{"compound": "WMo", "space_group": "Pmm2", "system": "-1.2% uniaxial strain along [010]", "method": "EAM (force field)", "ΔE vs. the undeformed cell [meV atom⁻¹]": 2.553, "σ (uniaxial, tension positive) [GPa]": -4.285}
{"compound": "zinc blende ZnS", "system": "uniaxial [111] strain of -2%", "method": "MACE-MPA-0 (machine-learned potential)", "ΔE vs. the undeformed cell [meV atom⁻¹]": 2.939, "σ (uniaxial, tension positive) [GPa]": -2.321}
{"compound": "Al2PAs", "space_group": "P3m1", "system": "+3.6% shear strain between [0001] and [1-100]", "method": "PET-OMat-S+D3(BJ) (machine-learned potential)", "ΔE vs. the undeformed cell [meV atom⁻¹]": 3.094, "τ_shear [GPa]": 1.298}
{"compound": "Ag2PdSn", "space_group": "Pm", "system": "-1.5% biaxial strain in the (100) plane", "method": "CHGNet 0.3.0 (machine-learned potential)", "remark": "doubtful: it relaxed to a cell whose proportions differ from the given one's by over 8%", "ΔE vs. the undeformed cell [meV atom⁻¹]": 1.766, "⟨σ_∥⟩ (tension positive) [GPa]": -0.953}
{"compound": "In2NSb", "space_group": "R3m, #160", "system": "uniaxial [11-20] strain of +0.75%", "method": "PET-OMat-S (machine-learned potential)", "ΔE vs. the undeformed cell [meV atom⁻¹]": 0.076, "σ (uniaxial, tension positive) [GPa]": 0.128}
{"compound": "R8 Si", "space_group": "R-3", "system": "-2% biaxial strain in the (0001) plane", "method": "spline MEAM (force field)", "remark": "doubtful: this method may have relaxed the cell to another structure than the given one", "ΔE vs. the undeformed cell [meV atom⁻¹]": 16.46, "⟨σ_∥⟩ (tension positive) [GPa]": -7.533}
{"compound": "L12 NbCo3", "space_group": "Pm-3m", "system": "-3% biaxial strain in the (001) plane, other dimensions held", "method": "PET-OMAD-S (machine-learned potential)", "ΔE vs. the undeformed cell [meV atom⁻¹]": 36.74, "⟨σ_∥⟩ (tension positive) [GPa]": -19.50}
{"compound": "Ge4TeSe3", "space_group": "R3m, #160", "system": "uniaxial [0001] strain of +1.2%", "method": "PBEsol", "remark": "doubtful", "ΔE vs. the undeformed cell [meV atom⁻¹]": 0.390}
{"compound": "In3GaSe4", "space_group": "P3m1, #156", "system": "uniaxial [11-20] strain of -1%", "method": "SevenNet-l3i5+D3(BJ) (machine-learned potential)", "ΔE vs. the undeformed cell [meV atom⁻¹]": 0.395, "σ (uniaxial, tension positive) [GPa]": -0.453}
{"compound": "W2MoO9", "space_group": "Cmmm, #65", "system": "uniaxial [001] strain of +0.8%", "method": "PBE", "ΔE vs. the undeformed cell [meV atom⁻¹]": 1.453, "σ (uniaxial, tension positive) [GPa]": 4.086}
{"compound": "arsenic(V) fluoride", "space_group": "I4/m, #87", "system": "+0.8% biaxial strain parallel to (001)", "method": "LDA", "ΔE vs. the undeformed cell [meV atom⁻¹]": 0.140, "⟨σ_∥⟩ (tension positive) [GPa]": 0.230}
{"compound": "Ga4C", "space_group": "R-3m, #166", "system": "+1% biaxial strain parallel to (0001)", "method": "MACE-MPA-0 (machine-learned potential)", "ΔE vs. the undeformed cell [meV atom⁻¹]": 0.683, "⟨σ_∥⟩ (tension positive) [GPa]": 0.560}